First-principles data

formula	space group	system	functional	result	experimental value
orthorhombic ScNi₂Cu₄	Pnma	-	PBE	unit cell dimension a 7.812 Å; unit cell dimension b 4.824 Å; cell parameter along the c axis 9.837 Å	-
Lu3Mn3Ga2Si	P-6	-2% biaxial strain in the (0001) plane	PBEsol	unit cell dimension a 6.539 Å; cell parameter along the c axis 4.109 Å; ρ_calc 9.356 g/cc; mean nearest-neighbor separation 2.641 Å; shortest Lu–neighbor distance in the first coordination shell 2.813 Å; distance from lutetium to the furthest atom in its first coordination sphere 3.392 Å	-
hexagonal Mg₂LuCo₉	P6₃/mmc	-	PBE	unit cell dimension a 4.859 Å; cell parameter along the c axis 15.65 Å	-
Sc2InAl2N5	Immm	at 4.5 GPa	PBEsol	unit cell dimension a 3.069 Å; unit cell dimension b 4.390 Å; cell parameter along the c axis 15.24 Å; ρ_calc 5.316 g/cc; mean nearest-neighbor separation 2.106 Å; shortest N–neighbor distance in the first coordination shell 2.062 Å	-
tetragonal ScTaPd₆	P4/mmm	+1.5% uniaxial strain along [110]	PBEsol	unit cell dimension a 3.947 Å; cell parameter along the c axis 7.809 Å; ρ_calc 11.80 g/cc; mean nearest-neighbor separation 2.743 Å; shortest Ta–neighbor distance in the first coordination shell 2.735 Å; distance from tantalum to the furthest atom in its first coordination sphere 2.814 Å	-
rhombohedral In₅Sb₄Bi	R3m	+0.75% uniaxial strain along [0001]	PBEsol	unit cell dimension a 4.635 Å; cell parameter along the c axis 57.15 Å; ρ_calc 5.949 g/cc; mean nearest-neighbor separation 2.839 Å; shortest Sb–neighbor distance in the first coordination shell 2.833 Å; distance from antimony to the furthest atom in its first coordination sphere 2.838 Å	-
Pt3Ni5Si8	Cm	-	PBE	unit cell dimension a 11.66 Å; unit cell dimension b 6.904 Å; cell parameter along the c axis 5.348 Å; ρ_calc 8.510 g/cc; mean nearest-neighbor separation 2.332 Å; β (conventional cell) 90.30 degrees	-
MoReS2Se2	P-6m2	at 6 GPa	PBE+D3(BJ)	unit cell dimension a 3.167 Å; cell parameter along the c axis 11.66 Å; ρ_calc 8.265 g/cc; mean nearest-neighbor separation 2.440 Å; average Mo-site bond length (6 nearest neighbors) 2.497 Å	-
cubic Pr₃Ni₆Si₂	Im-3m	-	PBE	unit cell dimension a 8.973 Å	-
HfNbV2O8	C2/m	no spin	PBE	unit cell dimension a 9.430 Å; unit cell dimension b 6.057 Å; cell parameter along the c axis 4.710 Å; ρ_calc 6.188 g/cc; mean nearest-neighbor separation 1.984 Å	-
rhombohedral MgNi₄S₆	R-3	-	r2SCAN	unit cell dimension a 5.871 Å; cell parameter along the c axis 16.19 Å; ρ_calc 4.652 g/cc; mean nearest-neighbor separation 2.317 Å; shortest S–neighbor distance in the first coordination shell 2.296 Å; distance from sulfur to the furthest atom in its first coordination sphere 2.477 Å	-
rutile VO₂	-	spins ferromagnetic	PBE	unit cell dimension a 4.589 Å; cell parameter along the c axis 2.843 Å; ρ_calc 4.601 g/cc; mean nearest-neighbor separation 1.925 Å	VO2 (C4 (rutile type), P42/mnm): density 4.65 g/cm³; VO2 (R, P42/mnm): a = 4.55, c = 2.86 Å